- a-InGaZnO (In:Ga:Zn = 3:1:1), O atom (bonded to 2 In and 1 Ga; 3.65 Å from the defect) at an O vacancy (charge +2; the missing O was bonded to 3 In; nearest metals In at 2.6 Å, In at 2.6 Å, In at 2.7 Å, In at 3.1 Å and In at 3.5 Å): r2SCAN (remark: such values missed their lab check; a learned potential made the glass) quadrupole coupling C_Q of ¹⁷O 5.94 MHz, field-gradient asymmetry η 0.70